- Si(001)-(2×1)-H surface with the in-plane lattice strained −3.0% from its unstrained value, reaction SiCl2(g) + H* → SiHCl2* (insertion in a surface bond) at a surface Si atom, in-plane supercell area 2.22 nm²: transition-state theory on ωB97M-V//r2SCAN+rVV10 (remark: not checked against measurements) log10 r (r in s⁻¹ per free site), from the gas phase at 1 Torr and 400 °C -1.3, log10 r (r in s⁻¹ per free site), from the gas phase at 1 Torr and 600 °C -0.6, log10 r (r in s⁻¹ per free site), from the gas phase at 1 Torr and 800 °C -0.1, log10 r (r in s⁻¹ per free site), from the gas phase at 1 Torr and 1000 °C 0.2, log10 of the rate constant in s⁻¹ from the adsorbed state at 400 °C 7.1, log10 of the rate constant in s⁻¹ from the adsorbed state at 600 °C 8.3
- α-cristobalite SiO2(101) with 4.9 single silanols per nm², etch step (*O)SiF3 + H2S(g) → *OH + SiF3(SH)(g) (H2S breaking the last Si-O back bond; once the site has reacted with 2 HF), 1.63 nm² cell: transition-state theory on HSE06-D3(BJ)//r2SCAN+rVV10 with a CCSD(T) cluster correction (remark: r2SCAN+rVV10 missed its lab check on barriers) log₁₀ of the barrier-crossing rate (s⁻¹ per free site) from the gas phase at 25 °C and 1 Torr -28.0, log₁₀ of the barrier-crossing rate (s⁻¹ per free site) from the gas phase at 250 °C and 1 Torr -15.4, log₁₀ of the barrier-crossing rate (s⁻¹ per free site) from the gas phase at 600 °C and 1 Torr -8.5, log10 of the rate constant in s⁻¹ for reaction from the adsorbed state at 25 °C -25.1, log10 of the rate constant in s⁻¹ for reaction from the adsorbed state at 250 °C -9.6, log10 of the rate constant in s⁻¹ for reaction from the adsorbed state at 600 °C -1.3